Ti3Ru4Zn (R-3m), (11-20) surface plane, 4.3 Å slab
functional: PET-MAD-S 1.6 (machine-learned potential)
E_surf: 2.6 J/m2

Zr2N (P-3m1), (10-10) surface plane, 11.3 Å slab
functional: HSE06
DOS within ~0.2 eV of EF: 0.695 states/eV per atom